With ωB97X-D3(BJ), we obtain for gaseous InH2I (name: dihydridoiodoindium) a zero-point energy of 0.344 eV. Calculations on gaseous AuCl2⁻ (singlet, anion of: gold dichloride) with ωB97X-D3(BJ) yield a zero-point energy of 0.054 eV. With ωB97X-D3(BJ), we obtain for gaseous SeF2 (name: selenium difluoride) a zero-point energy of 0.105 eV. Calculations on gaseous Pd(allyl)(OH) (name: (allyl)(hydroxo)palladium) with ωB97X-D3(BJ) yield a zero-point energy of 2.307 eV. With ωB97X-D3(BJ), we obtain for gaseous Mo(C2H4)(CO)⁻ (doublet, anion of: carbonyl(ethylene)molybdenum) (remark: a ground state's spin is unsure) a zero-point energy of 1.628 eV. With ωB97X-D3(BJ), we obtain for gaseous Al(OMe)2⁺ (singlet, cation of: dimethoxoaluminium) a zero-point energy of 2.328 eV. With ωB97X-D3(BJ), we obtain for gaseous Mo(NCMe)2⁺ (sextet, cation of: bis(acetonitrile)molybdenum) a zero-point energy of 2.564 eV. Calculations on gaseous HfF3(NH2) (name: amidotrifluorohafnium) with ωB97X-D3(BJ) yield a zero-point energy of 0.821 eV, a lowest harmonic wavenumber of 47 cm-1 and a highest harmonic wavenumber of 3662 cm-1. Calculations on gaseous TaH2 (name: tantalum dihydride) with ωB97X-D3(BJ) (remark: a ground state's spin is unsure) yield a zero-point energy of 0.258 eV. With ωB97X-D3(BJ), we obtain for gaseous MoCl2(OEt) (name: dichloro(ethoxo)molybdenum) a zero-point energy of 1.992 eV. Calculations on gaseous PtF4⁻ (doublet, anion of: platinum tetrafluoride) with ωB97X-D3(BJ) yield a zero-point energy of 0.219 eV, a lowest harmonic wavenumber of 203 cm-1 and a highest harmonic wavenumber of 628 cm-1. Calculations on gaseous GeCl3(OPh)⁻ (doublet, anion of: trichloro(phenoxy)germane) with ωB97X-D3(BJ) yield a zero-point energy of 2.677 eV. Calculations on gaseous Mo(CO)2(PH3) (name: dicarbonyl(phosphine)molybdenum) with ωB97X-D3(BJ) yield a zero-point energy of 1.232 eV. Calculations on gaseous CFClBr2⁺ (doublet, rearranged, cation of: dibromochlorofluoromethane) with ωB97X-D3(BJ) yield a zero-point energy of 0.280 eV, a lowest harmonic wavenumber of 178 cm-1 and a highest harmonic wavenumber of 1232 cm-1. With ωB97X-D3(BJ), we obtain for gaseous AlMe(vinyl) (name: methyl(vinyl)aluminium) a zero-point energy of 2.101 eV. With ωB97X-D3(BJ), we obtain for gaseous Te(SiMe3)Cl (name: chloro(trimethylsilyl)tellurium) a zero-point energy of 3.093 eV. Calculations on gaseous BMe2(OMe)⁺ (doublet, cation of: methoxydimethylborane) with ωB97X-D3(BJ) yield a zero-point energy of 3.202 eV. With ωB97X-D3(BJ), we obtain for gaseous LaBr⁺ (doublet, cation of: lanthanum monobromide) a zero-point energy of 0.018 eV and a harmonic wavenumber of 286 cm-1. Calculations on gaseous AlHF2 (name: difluorohydridoaluminium) with ωB97X-D3(BJ) yield a zero-point energy of 0.322 eV. Calculations on gaseous ZnEt(SH)⁺ (doublet, cation of: ethyl(sulfanyl)zinc) with ωB97X-D3(BJ) yield a zero-point energy of 1.938 eV. Calculations on gaseous Hf(iPr)(OMe)3⁺ (doublet, cation of: isopropyltrimethoxohafnium) with ωB97X-D3(BJ) yield a zero-point energy of 5.891 eV. Calculations on gaseous SnCl3(OSiMe3)⁻ (doublet, anion of: trichloro(trimethylsiloxo)tin) with ωB97X-D3(BJ) yield a zero-point energy of 3.222 eV. With ωB97X-D3(BJ), we obtain for gaseous GaMe2(NCO)⁻ (doublet, anion of: (isocyanato)dimethylgallium) a zero-point energy of 2.265 eV. With ωB97X-D3(BJ), we obtain for gaseous Ga(NEt2)⁺ (doublet, cation of: (diethylamido)gallium) a zero-point energy of 3.721 eV.